Simulation summary

At the RPBE level, In diffusion along the Σ7 (21-30)[0001] symmetric tilt grain boundary in hcp Ru (remark: the same calculation in r2SCAN missed its lab check; may depend on the cell's width) shows a migration barrier of the In_Ru–V_Ru complex in the [4-510] direction of 3.38 eV and an indium interstitial or interstitialcy migration barrier in the [4-510] direction of 3.91 eV.